Ti4FeNi intermetallic [P4/mmm, #123] by AM05 => formation energy -0.28 eV per atom
La2Pd2PBiO2 [P4mm] by optPBE-vdW => formation energy -1.93 eV per atom
LaYNiCu intermetallic [Amm2, #38] by PET-OMat-S (machine-learned potential) => formation energy -0.30 eV per atom
SrZnOTe [P6_3mc, #186] by r2SCAN => formation energy -1.83 eV per atom
cesium tin zinc telluride (Cs2SnZn2Te4) [C2/m, #12] by HSE06 => formation energy -0.76 eV per atom
sodium lithium yttrium antimonide (NaLi2YSb2) [P-3m1, #164] by PBEsol => formation energy -0.80 eV per atom
AgGaSSe [I212121] by r2SCAN => formation energy -0.59 eV per atom
TaNb3PN3 [Cm, #8] by r2SCAN => formation energy -1.06 eV per atom
rubidium beryllium chloride (RbBeCl3) [Cmc2_1, #36] by r2SCAN+D3(BJ) => formation energy -1.99 eV per atom
gallium aluminum selenide (Ga2Al3Se8) [C2/m, #12] by rVV10 (remark: doubtful: it includes the strain energy of another functional's geometry) => formation energy -0.60 eV per atom
cobalt tantalum silicide (Co2TaSi3) [P-4m2, #115] by PBEsol => formation energy -0.53 eV per atom
BaAuSn intermetallic [P6_3/mmc, #194] by r2SCAN => formation energy -0.77 eV per atom